DFT (r2SCAN) run on cubic ruthenium aluminide (RuAl) (#221), Mg_Al at the unstable stacking fault (USF) of the [001](110) slip system (remark: this method probably overstates the magnetism) finished: magnetic moment of the magnesium atom on the lattice site closest to the fault = 0.00 Bohr magnetons, μ(Mg) far from the fault = 0.00 Bohr magnetons